Calculations on the (100) surface of SrCo2PAs (space group I4mm) (5.7 Å film) with rMS-RPBEl yield a magnetic moment per atom of 0.25 μB per atom.
With GGA-PBEsol, we obtain for a (110)-oriented slab of Fe2Ge (approximately 11 Å thick, with Co on the outermost Fe sites) a magnetic moment per atom of 1.27 μB per atom.
With HISS, we obtain for a (10-10)-oriented slab of WTi2O6 (thickness: approx. 13 Å, indexing: ordered cell, substitution: V for outermost Ti) a magnetic moment per atom of 0.30 μB per atom.
With GGA-PBEsol, we obtain for the (100) face of Co3PdNi3 (space group No. 107) (film 6.3 angstroms in thickness) a magnetic moment per atom of 1.10 μB per atom.
With r2SCAN+rVV10, we obtain for the (010) face of double perovskite Ca2FeOsO6 (film 11.0 angstroms in thickness) (remark: doubtful: the run may have ended in a false, metastable or unconverged electronic or spin state) a magnetic moment per atom of 0.70 μB per atom.
Calculations on MnV2B4 (space group Imm2) with BEEF-vdW yield a magnetic moment per atom of 0.29 μB per atom.
Calculations on the (11-20) face of RbAmO2F2 (space group No. 166) (film 4.2 angstroms in thickness) with HSE yield a magnetic moment per atom of 0.67 μB per atom.
With HSE, we obtain for the (100) face of TaCo3 (space group No. 139) (film 5.4 angstroms in thickness) a magnetic moment per atom of 1.19 μB per atom.